First-principles data

formula	case	functional	remark	result
amorphous SiOₓ with x = 1.5 (modelled as Si44O66)	reaction Si-Si + H2 → Si-H + H-Si of one molecule with one Si-Si bond, mean over 2 typical bonds	r2SCAN+rVV10	barely checked against measurements; the glass is a bond-switching model; probably about 0.2 eV too low, to judge by coupled cluster on molecules	ΔE‡ (relative to the separated gas molecule and glass) 2.23 eV; activation energy E_a from the lowest-energy pre-reaction state at the bond 2.13 eV
a-SiOC (9 at.% C, H-free, Si42C10O64 supercell)	reaction Si-O + CH3OH → Si-OCH3 + H-O of one molecule with one Si-O bond, mean over 3 typical bonds	r2SCAN+rVV10	barely checked against measurements; the glass is a bond-switching model; probably about 0.2 eV too low, to judge by coupled cluster on molecules	ΔE‡ (relative to the separated gas molecule and glass) 1.62 eV
vitreous As2Se3	reaction As-As + H2 → As-H + H-As of one molecule with one As-As bond, at one 2.54 Å bond picked for a low product, with the attacked As bonded to 2 Se and 1 As, and the leaving As to 2 Se and 1 As at angles of 84° and 114° to the bond	r2SCAN on r2SCAN+rVV10 geometries	barely checked against measurements; a learned potential made the glass; probably about 0.2 eV too low, to judge by coupled cluster on molecules; a higher saddle may lie on the way	ΔE‡ (relative to the separated gas molecule and glass) 1.89 eV; activation energy E_a from the lowest-energy pre-reaction state at the bond 1.73 eV
α-cristobalite SiO2(101) with 4.9 single silanols per nm²	etch step (*NH)SiF2(CH3) + HF(g) + NH3(g) → *NH2 + NH3(g) + SiF3(CH3)(g) (HF breaking the last Si-N back bond, with NH3 as the proton's relay), 1.63 nm² cell	r2SCAN+rVV10	this method missed its lab check on barriers; a lower path may exist	TS energy relative to isolated reactants -1.16 eV; reverse barrier from an intermediate 0.30 eV
(0001) surface of β-Si3N4 terminated by NH2 (6.0 nm⁻²) and NH (6.0 nm⁻²)	etch step (*N)2(*NH)Si(OH) + HCl(g) → (*N)2(*NH)SiCl + H2O(g) (HCl replacing OH), 1.50 nm² cell	RPBE//r2SCAN+rVV10	r2SCAN+rVV10 missed its lab check on barriers; a higher saddle may lie on the way	TS energy relative to isolated reactants 1.91 eV; reverse barrier height measured from the adsorbed product state 1.65 eV
vitreous GeS2	reaction Ge-S + HCl → Ge-Cl + H-S of one molecule with one Ge-S bond, at one 2.21 Å bond picked as typical, with the attacked Ge bonded to 4 S, and the leaving S to 2 Ge at an angle of 98° to the bond	r2SCAN+rVV10	barely checked against measurements; a learned potential made the glass; probably about 0.2 eV too low, to judge by coupled cluster on molecules; leaves out any barrier to the bond's final parting	ΔE‡ (relative to the separated gas molecule and glass) 1.12 eV; activation energy E_a from the lowest-energy pre-reaction state at the bond 0.90 eV
hydroxylated anatase TiO2(001), OH_t density = 4.7 nm⁻² (t = terminal)	reaction (O)2Ti(NMe2)2* + H2O → (O)2Ti(NMe2)(OH)* + HNMe2 (co-reactant's ligand exchange; following O-H* + Ti(NMe2)4 → O-Ti(NMe2)3* + HNMe2 and then O-H* + O-Ti(NMe2)3* → (O)2Ti(NMe2)2* + HNMe2; the grafted Ti is bonded to two O of the surface), 1.28 nm² cell	r2SCAN+rVV10	this method missed its lab check on barriers; the starting fragment isn't quite the equation's	E_TS relative to separated reactants -0.24 eV; activation energy of the reverse reaction starting from the adsorbed products 1.00 eV; energetic span of the reaction path, desorption included (largest rise from any state to a later one) 0.98 eV
amorphous GeSe	reaction Ge-Ge + CH3OH → Ge-OCH3 + H-Ge of one molecule with one Ge-Ge bond, at one 2.6 Å bond picked as typical, with the attacked Ge bonded to 3 Se and 1 Ge, and the leaving Ge to 2 Se and 1 Ge at angles of 94° and 103° to the bond	PBE0-D3(BJ) on r2SCAN+rVV10 geometries	barely checked against measurements; a learned potential made the glass; probably about 0.2 eV too low, to judge by coupled cluster on molecules; the attacked bond doesn't fully break	ΔE‡ (relative to the separated gas molecule and glass) 2.36 eV; activation energy E_a from the lowest-energy pre-reaction state at the bond 2.25 eV
vitreous TiSi2O6	reaction Si-O + NH3 → Si-NH2 + H-O of one molecule with one Si-O bond, at one 1.6 Å bond picked as typical, with the attacked Si bonded to 4 O, and the leaving O to 1 Si and 2 Ti at angles of 100° and 151° to the bond	rev-vdW-DF2 on r2SCAN+rVV10 geometries	barely checked against measurements; a learned potential made the glass; other bonds change too; probably about 0.2 eV too low, to judge by coupled cluster on molecules; the search is unsure in glasses with a metal; the attacked bond doesn't fully break; includes a lasting rearrangement of the glass	ΔE‡ (relative to the separated gas molecule and glass) 1.72 eV